Simulation summary

cubic C [Fd-3m], shear plane (001), shear direction [110], remaining stresses zero by r2SCAN meta-GGA → distance between the C-C neighbours that the load stretches most (at 17.5% shear strain) 1.711 Å